First-principles data

- amorphous oxide of In and Ga in the atomic ratio 1:5, Ga atom (bonded to 5 O; 3.79 Å from the defect) at interstitial H (charge -1; as a hydroxyl; nearest metals Ga at 2.6 Å, Ga at 2.6 Å, Ga at 2.8 Å, Ga at 2.8 Å and In at 3.0 Å): r2SCAN (remark: not checked against measurements; a learned potential made the glass; the structure isn't a minimum in HSE06; metals trap two of the electrons, and in HSE06 such forms are almost never as stable as charge +1; includes a lasting rearrangement of the glass; without the cell's charged background, about 0.2 eV higher per unit of positive charge; with the core hole its sign may differ) initial-state Ga 1s binding energy relative to the average for gallium in the defect-free film -0.20 eV, initial-state Ga 1s core-level binding energy shift relative to the same atom in the defect-free structure 0.13 eV
- a-InGaZnO (In:Ga:Zn = 2:3:1), Ga atom (bonded to 4 O; 3.28 Å from the defect) at interstitial H (charge +1; as a hydroxyl; nearest metals In at 2.5 Å, In at 2.6 Å, In at 2.8 Å, In at 2.9 Å and Ga at 3.1 Å): r2SCAN (remark: not checked against measurements; a learned potential made the glass; without the cell's charged background, about 0.2 eV higher per unit of positive charge; with the core hole its sign may differ) initial-state Ga 1s binding energy relative to the average for gallium in the defect-free film 0.38 eV, initial-state Ga 1s core-level binding energy shift relative to the same atom in the defect-free structure 0.07 eV
- amorphous oxide of Ga and Zn in the atomic ratio 2:1, Ga atom (bonded to 5 O; to 4 O without the defect; 3.39 Å from the defect) at an O vacancy (charge +2; the missing O was bonded to 2 Ga and 1 Zn; nearest metals Zn at 2.2 Å, Ga at 2.9 Å, Ga at 3.4 Å, Ga at 3.4 Å and Zn at 3.4 Å): r2SCAN (remark: not checked against measurements; a learned potential made the glass; includes a lasting rearrangement of the glass; without the cell's charged background, about 0.2 eV higher per unit of positive charge; with the core hole its sign may differ) initial-state Ga 1s binding energy relative to the average for gallium in the defect-free film 0.32 eV, initial-state Ga 1s core-level binding energy shift relative to the same atom in the defect-free structure 0.01 eV
- amorphous oxide of In and Ga in the atomic ratio 1:2, Ga atom (bonded to 4 O; to 5 O without the defect; 2.55 Å from the defect) at an O vacancy (charge 0; the missing O was bonded to 2 In and 2 Ga; nearest metals Ga at 1.5 Å, In at 1.8 Å, In at 2.2 Å, Ga at 2.5 Å and Ga at 3.7 Å): r2SCAN (remark: not checked against measurements; a learned potential made the glass; with the core hole its sign may differ) initial-state Ga 1s binding energy relative to the average for gallium in the defect-free film 0.35 eV, initial-state Ga 1s core-level binding energy shift relative to the same atom in the defect-free structure 0.17 eV
- amorphous oxide of Ga and Zn in the atomic ratio 5:1, Ga atom (bonded to 4 O; 3.74 Å from the defect) at interstitial H (charge -1; as a hydroxyl; nearest metals Ga at 2.5 Å, Ga at 2.8 Å, Ga at 2.8 Å, Ga at 2.8 Å and Zn at 3.2 Å): r2SCAN (remark: not checked against measurements; a learned potential made the glass; metals trap two of the electrons; without the cell's charged background, about 0.2 eV higher per unit of positive charge; with the core hole its sign may differ) initial-state Ga 1s binding energy relative to the average for gallium in the defect-free film 0.11 eV, initial-state Ga 1s core-level binding energy shift relative to the same atom in the defect-free structure 0.15 eV
- a-InGaZnO (In:Ga:Zn = 1:4:1), Ga atom (bonded to 4 O; 3.96 Å from the defect) at an O vacancy (charge 0; the missing O was bonded to 3 Ga; nearest metals Ga at 1.5 Å, Ga at 1.6 Å, Ga at 2.6 Å, Ga at 3.5 Å and Zn at 3.5 Å): r2SCAN (remark: not checked against measurements; a learned potential made the glass; with the core hole its sign may differ) initial-state Ga 1s binding energy relative to the average for gallium in the defect-free film -0.20 eV, initial-state Ga 1s core-level binding energy shift relative to the same atom in the defect-free structure -0.35 eV